Simulation summary

CsK3Se6 (Cm) by PET-MAD-S 1.6 (machine-learned potential) -> polycrystalline shear modulus in the Voigt-Reuss-Hill approximation 9.11 GPa, Young's modulus (Voigt–Reuss–Hill average) 22.87 GPa, isotropic Poisson ratio (VRH) 0.255, longitudinal acoustic velocity (polycrystalline average) 2.763 km/s, aggregate shear-wave velocity VS 1.584 km/s, Debye temperature (elastic) 163.2 K
ZrHfLaKO6 (F-43m) by GGA-PBEsol -> formation energy from the elements -3.19 eV/atom
TiCr3Li3O8 (C2/m) by PBE+U -> magnetic moment per atom 0.20 μB/atom
NiTiHfSi2 (I-4m2) by GGA-PBE -> calculated band-gap energy 0.00 eV